PtSnS₂Se₂ in C2/m, #12, -1.6% uniaxial strain parallel to [001] / r2SCAN+D3(BJ) / calculated smallest direct gap 1.302 eV
MoTa₄ in I4/m, #87 / DFT-r2SCAN / resistivity times mean free path, ρλ (along c) 4.815 10⁻¹⁶ Ω m²
Rb₂P₂SO₅ in Imm2, #44 / HSE06+BSE / binding energy of the lowest direct exciton 2.269 eV / refractive index at 589 nm with excitons 1.689
Ga₂In₂BAs₅ in I-4m2, #119, +1.5% uniaxial strain parallel to [110] / DFT-PBEsol / volume 22.8 Å³ per atom